Simulation summary

According to r2SCAN, an O atom (of a hydroxyl; neighbours Zn at 1.97 Å (which has 5 O), In at 2.13 Å (6 O); H at 0.984 Å; 0.98 Å from the defect) at interstitial H (charge +1; as a hydroxyl; nearest metals Zn at 2.3 Å, In at 2.6 Å, Ga at 2.6 Å, Zn at 2.7 Å and In at 3.0 Å) in amorphous InGaZnO4 (cooled at 270 K/ps) (remark: such values missed their lab check; a learned potential made the glass) has a ¹⁷O NMR quadrupolar coupling parameter C_Q of -4.56 MHz and a η<sub>Q</sub> of 0.84. According to LAK on r²SCAN geometries, an O atom (bonded to 4 In at 2.08 to 2.18 Å) in am-In<sub>2</sub>O<sub>3</sub> (melt-quench model no. 1, without defects) (remark: such values missed their lab check; a learned potential made the glass) has a ¹⁷O NMR quadrupolar coupling parameter C_Q of -1.97 MHz. At the r2SCAN level, an O atom (bonded to 1 In and 2 Ga at 1.82 to 2.14 Å) in amorphous In-Ga oxide (In:Ga = 1:1) (defect-free, quenched sample 3) (remark: such values missed their lab check; a learned potential made the glass) shows a ¹⁷O NMR quadrupolar coupling parameter C_Q of 5.55 MHz and a η<sub>Q</sub> of 0.44. According to HSE06 on r²SCAN geometries, an O atom (bonded to 1 In and 3 Zn; 3.12 Å from the defect) at an O vacancy (charge 0; the missing O was bonded to 1 In and 3 Zn; nearest metals In at 1.7 Å, Zn at 1.8 Å, Zn at 1.9 Å, Zn at 2.3 Å and Zn at 3.4 Å) in a-In-Zn-O (cation ratio In:Zn = 1:3) (remark: such values missed their lab check; a learned potential made the glass; the sign means little, as η is near 1) has a ¹⁷O NMR quadrupolar coupling parameter C_Q of 1.55 MHz. According to HSE06 on r²SCAN geometries, an O atom (bonded to 3 In and 1 Zn at 2.01 to 2.24 Å) in a-In-Zn-O (cation ratio In:Zn = 1:2) (melt-quench model no. 2, without defects) (remark: such values missed their lab check; a learned potential made the glass) has a ¹⁷O NMR quadrupolar coupling parameter C_Q of 3.49 MHz. At the HSE06 on r²SCAN geometries level, an O atom (bonded to 2 In and 1 Zn; 3.39 Å from the defect) at an O vacancy (charge 0; the missing O was bonded to 2 In and 1 Ga; nearest metals In at 1.7 Å, In at 1.8 Å, Ga at 2.2 Å, In at 3.6 Å and Zn at 3.8 Å) in amorphous 10:1:1 indium-gallium-zinc oxide (remark: such values missed their lab check; a learned potential made the glass; it may ionize in a larger cell) shows a ¹⁷O NMR quadrupolar coupling parameter C_Q of 5.75 MHz. According to LAK on r²SCAN geometries, an O atom (bonded to 3 In and 1 Ga; 3.22 Å from the defect) at an O vacancy (charge 0; the missing O was bonded to 3 In and 1 Zn; nearest metals In at 1.7 Å, In at 2.1 Å, Zn at 2.3 Å, In at 2.4 Å and Zn at 3.3 Å) in amorphous 4:1:1 indium-gallium-zinc oxide (remark: such values missed their lab check; a learned potential made the glass; it may ionize in a larger cell) has a ¹⁷O NMR quadrupolar coupling parameter C_Q of 1.80 MHz. At the r²SCAN with semicore states level, an O atom (bonded to 1 Ga and 2 Zn at 1.83 to 1.94 Å) in amorphous 1:2:1 indium-gallium-zinc oxide (melt-quench model no. 4, without defects) (remark: such values missed their lab check; a learned potential made the glass) shows a ¹⁷O NMR quadrupolar coupling parameter C_Q of 5.01 MHz.